First-principles data

Calculations on V_O–Cl complex near the a-HfO₂/a-In₂O₃ interface (0.6 angstroms inside the In₂O₃ (amorphous) from interface 1) with HISS (remark: one site in one model; a lower structure may be missing; not checked against measurements) yield a passivation reaction energy referenced to Cl₂ molecules, with the Fermi level at mid-gap of amorphous In₂O₃ (negative = exothermic) of -0.27 eV and a passivation reaction energy at the midgap Fermi level of amorphous In₂O₃, HCl consumed and 1/2 H₂ formed (negative if exothermic) of 0.75 eV.
Calculations on an O vacancy with added Cl near the interface of amorphous Al2O3 on bixbyite In2O3(001) (4.7 Å into the bixbyite In2O3 from interface 1) with r²SCAN (remark: one site in one model; not checked against measurements) yield an energy of the passivation reaction (products minus reactants), with the atomic chemical potential set by Cl₂ molecules and EF at the centre of the gap of bixbyite In₂O₃ of -0.61 eV and a passivation reaction energy (negative if exothermic) from HCl, releasing 1/2 H2 (Fermi level at mid-gap of bixbyite In2O3) of 0.35 eV.
With HSE06, we obtain for an O vacancy with added 2 Cl near the interface of amorphous Al2O3 on amorphous InGaZnO4 (0.2 Å into the amorphous InGaZnO4 from interface 1) (remark: one site in one model; a lower structure may be missing; not checked against measurements) a passivation reaction energy referenced to Cl₂ molecules, with the Fermi level at mid-gap of amorphous InGaZnO₄ (negative = exothermic) of 0.59 eV and a ΔE_rxn for passivation from 2 HCl releasing H₂ (exothermic negative), at mid-gap EF of amorphous InGaZnO₄ of 2.55 eV.
With HISS, we obtain for a Si dangling bond (backed by three N) with added Cl near the interface of SiO2 on Si3N4 (2.0 Å into the amorphous Si3N4 from interface 1) (remark: one site in one model; the site was built around H, so may be tight; a lower structure may be missing; not checked against measurements) a passivation reaction energy referenced to Cl₂ molecules, with the Fermi level at mid-gap of amorphous Si₃N₄ (negative = exothermic) of -3.35 eV and a passivation reaction energy at the midgap Fermi level of amorphous Si₃N₄, HCl consumed and 1/2 H₂ formed (negative if exothermic) of -2.33 eV.
With HSE06, we obtain for a Si dangling bond (backed by three Si, a model of the Pb1 centre) with added Cl near the interface of Si4O5N2 on Si(001) (1.1 Å into the Si from interface 2) (remark: one site in one model; the site was built around H, so may be tight; a lower structure may be missing; not checked against measurements) a passivation energy E_pass vs. molecular Cl₂ (EF = Ev + Eg/2 of Si, exothermic if negative) of -1.26 eV and an energy of the passivation reaction consuming HCl and liberating 1/2 H₂, for a Fermi level in the middle of the Si gap (negative values exothermic) of -0.28 eV.
Calculations on an O vacancy with added Cl near the interface of amorphous SiO2 on amorphous InGaZnO4 (1.3 Å into the amorphous InGaZnO4 from interface 1) with HISS (remark: one site in one model; a lower structure may be missing; not checked against measurements) yield a passivation reaction energy referenced to Cl₂ molecules, with the Fermi level at mid-gap of amorphous InGaZnO₄ (negative = exothermic) of -0.66 eV and a passivation reaction energy at the midgap Fermi level of amorphous InGaZnO₄, HCl consumed and 1/2 H₂ formed (negative if exothermic) of 0.36 eV.
With HISS, we obtain for a Si DB (back bonds: 2 Si, 1 O) + Cl near the Al₂O₃/Si(001) interface (interface 2 (lower Si(001) face in contact with Al₂O₃), 0.6 Å into the Si) (remark: one site in one model; the site was built around H, so may be tight; a lower structure may be missing; not checked against measurements) a passivation energy E_pass vs. molecular Cl₂ (EF = Ev + Eg/2 of Si, exothermic if negative) of -2.98 eV and an energy of the passivation reaction consuming HCl and liberating 1/2 H₂, for a Fermi level in the middle of the Si gap (negative values exothermic) of -1.96 eV.
With r²SCAN, we obtain for a Si dangling bond (backed by three Si, a model of the Pb1 centre) with added Cl near the interface of (001) silicon with a SiO₂ overlayer (at a depth of 0.7 Å in the Si from interface 2) (remark: one site in one model; the site was built around H, so may be tight; a lower structure may be missing; not checked against measurements) a passivation energy E_pass vs. molecular Cl₂ (EF = Ev + Eg/2 of Si, exothermic if negative) of -2.46 eV and an energy of the passivation reaction consuming HCl and liberating 1/2 H₂, for a Fermi level in the middle of the Si gap (negative values exothermic) of -1.49 eV.